Computed values

Calculations on FrCoCl3 (P63/mmc) with r²SCAN+U+rVV10 yield a chlorine electric field gradient (V_zz) of -8.13 ×10²¹ V/m², a Cl-site field-gradient asymmetry parameter of 0.40, an absolute value of eQV_zz/h at the chlorine nucleus of 16.1 MHz and a max. NQR freq. (Cl) of 8.24 MHz.

With r2SCAN, we obtain for triclinic Hf2Zr13 (P-1) a mean atoms-in-molecules (AIM) basin volume for Hf of 28.8 Å^3 and a mean atoms-in-molecules (AIM) basin volume for Zr of 22.3 Å^3.

Calculations on tetragonal CaPdAuGa2 (I-4m2) with r2SCAN yield a calcium electric field gradient (V_zz) of -0.93 ×10²¹ V/m², a Ca-site field-gradient asymmetry parameter of 0.00, an absolute value of eQV_zz/h at the calcium nucleus of 0.920 MHz, a max. NQR freq. (Ca) of 0.197 MHz, a palladium electric field gradient (V_zz) of 3.39 ×10²¹ V/m² and a Pd-site field-gradient asymmetry parameter of 0.00.

Calculations on trigonal Bi3TeBr7 (P3m1) with r²SCAN+rVV10 yield a ΔH_f of -0.73 eV/atom.

With r²SCAN+rVV10, we obtain for monoclinic RbCrP2SeS6 (C2) a rubidium electric field gradient (V_zz) of 3.20 ×10²¹ V/m², a Rb-site field-gradient asymmetry parameter of 0.76, an absolute value of eQV_zz/h at the rubidium nucleus of 10.3 MHz, a max. NQR freq. (Rb) of 5.65 MHz, a chromium electric field gradient (V_zz) of -0.59 ×10²¹ V/m² and a Cr-site field-gradient asymmetry parameter of 0.11.

Calculations on rhombohedral SrBiIn2O6 (R3) with r2SCAN yield a ΔH_f of -1.86 eV/atom.

Calculations on tetragonal Ni5InSi (P4/mmm) with r2SCAN yield an elastic tensor component C11 of 237 GPa, an elastic tensor component C12 of 148 GPa, an elastic tensor component C13 of 153 GPa, an elastic tensor component C33 of 232 GPa, an elastic tensor component C44 of 80.4 GPa and an elastic tensor component C66 of 90.3 GPa.

Calculations on Sr3CoN3 (P63/m) with r2SCAN yield a bulk modulus K of 62 GPa.

Calculations on tetragonal HfFe4P2 (P42/mnm) with r2SCAN yield a Fe spin moment magnitude (with SOC) of 2.42 Bohr magnetons and a net spin magnetic moment including spin–orbit interaction of 9.21 μB per formula unit.

With r²SCAN+rVV10, we obtain for triclinic C3H6Cl9N7OP6 (P-1) a ΔH_f of -0.59 eV/atom.

Calculations on tetragonal YNiZnGa2 (I-4m2) with r2SCAN yield a bare conduction-electron plasma energy E_p of 5.50 eV, an unscreened plasma energy (minimum over polarisation directions) of 5.32 eV, an energy of the lowest plasmon mode of 14.26 eV, a Q_LSP (−ε′/ε″) at 633 nm of 0.16, a solar energy absorption of an opaque layer of 40 % and a light transmittance τ_v of a 10 nm layer of 39 %.

With r²SCAN+rVV10, we obtain for monoclinic C6H4N2O2S (P21/c) a N 2p electron count per atom (filled states) of 3.3, a centroid of the occupied N 2p PDOS (E_VBM = 0) of -5.97 eV, a S 3p electron count per atom (filled states) of 4.3 and a centroid of the occupied S 3p PDOS (E_VBM = 0) of -1.91 eV.

With r2SCAN, we obtain for BaCdP2O7 (P-1) a barium electric field gradient (V_zz) of 9.68 ×10²¹ V/m², a Ba-site field-gradient asymmetry parameter of 0.61, an absolute value of eQV_zz/h at the barium nucleus of 55.2 MHz, a max. NQR freq. (Ba) of 29.3 MHz, a cadmium electric field gradient (V_zz) of 11.6 ×10²¹ V/m² and a Cd-site field-gradient asymmetry parameter of 0.32.

Calculations on cubic Ba3SiO5 (tribarium silicate) (P-43m) with r²SCAN with spin–orbit coupling yield a VB split-off energy of 0.025 eV, a spin-orbit-induced spin splitting in the valence band of 0.00 meV and a conduction-electron spin splitting of 0.00 meV.

With r2SCAN, we obtain for Zr3RuAl3Si2 (P-62m) a Zr 4d electron count per atom (filled states) of 3.1, a band center ε_4d − E_F of occupied Zr states of -2.58 eV, a Ru 4d electron count per atom (filled states) of 7.6, a band center ε_4d − E_F of occupied Ru states of -2.66 eV, an Al 3p electron count per atom (filled states) of 2.2 and a band center ε_3p − E_F of occupied Al states of -3.97 eV.

Calculations on SbOF3 (P42/mnm) with r²SCAN+rVV10 yield a calculated minimum direct band gap with spin-orbit coupling of 3.20 eV.